* digallium pentatelluride (C2/m): r2SCAN+rVV10 and r2SCAN strongest infrared line wavenumber 64 1/cm, highest infrared intensity among the vibrational modes 717 km/mol, sum of infrared (IR) band intensities 1581 km/mol, highest polar longitudinal optical phonon frequency 244 1/cm
* AgCo(SeO4)2 (C2/m): r2SCAN+U and HSE06 strongest infrared line wavenumber 774 1/cm, highest infrared intensity among the vibrational modes 1886 km/mol, sum of infrared (IR) band intensities 6838 km/mol, highest polar longitudinal optical phonon frequency 918 1/cm
* cesium tetraiodomercurate(II) (P21/m): r2SCAN+rVV10 and r2SCAN strongest infrared line wavenumber 119 1/cm, highest infrared intensity among the vibrational modes 52.8 km/mol, sum of infrared (IR) band intensities 287 km/mol, highest polar longitudinal optical phonon frequency 143 1/cm
* BaSr3Ge2 (Pmc21): DFT (r2SCAN) strongest infrared line wavenumber 72 1/cm, highest infrared intensity among the vibrational modes 305 km/mol, sum of infrared (IR) band intensities 1720 km/mol, highest polar longitudinal optical phonon frequency 166 1/cm
* KBaAsO4 (Pnma): DFT (r2SCAN) strongest infrared line wavenumber 804 1/cm, highest infrared intensity among the vibrational modes 687 km/mol, sum of infrared (IR) band intensities 3191 km/mol, highest polar longitudinal optical phonon frequency 871 1/cm
* Sc2V2O7 (P-1): r2SCAN+U and HSE06 strongest infrared line wavenumber 404 1/cm, highest infrared intensity among the vibrational modes 2864 km/mol, sum of infrared (IR) band intensities 19272 km/mol, highest polar longitudinal optical phonon frequency 893 1/cm
* RhSbSe (P213): DFT (r2SCAN) strongest infrared line wavenumber 243 1/cm, highest infrared intensity among the vibrational modes 331 km/mol, sum of infrared (IR) band intensities 733 km/mol, highest polar longitudinal optical phonon frequency 255 1/cm
* Rb3AuPb4 (Pmmn): DFT (r2SCAN) strongest infrared line wavenumber 71 1/cm, highest infrared intensity among the vibrational modes 65.3 km/mol, sum of infrared (IR) band intensities 246 km/mol, highest polar longitudinal optical phonon frequency 127 1/cm
* cubic perovskite KMnF3 (Pm-3m): r2SCAN+U and HSE06 strongest infrared line wavenumber 418 1/cm, highest infrared intensity among the vibrational modes 580 km/mol, sum of infrared (IR) band intensities 1104 km/mol, highest polar longitudinal optical phonon frequency 505 1/cm
* BaSrCaWO6 (P-1): DFT (r2SCAN) strongest infrared line wavenumber 585 1/cm, highest infrared intensity among the vibrational modes 1193 km/mol, sum of infrared (IR) band intensities 10349 km/mol, highest polar longitudinal optical phonon frequency 734 1/cm
* Ba3NbO6 (P1): r2SCAN and HSE06 strongest infrared line wavenumber 446 1/cm, highest infrared intensity among the vibrational modes 1409 km/mol, sum of infrared (IR) band intensities 8694 km/mol, highest polar longitudinal optical phonon frequency 746 1/cm
* YIn(AsO4)2 (I-4m2): DFT (r2SCAN) strongest infrared line wavenumber 776 1/cm, highest infrared intensity among the vibrational modes 2981 km/mol, sum of infrared (IR) band intensities 7841 km/mol, highest polar longitudinal optical phonon frequency 940 1/cm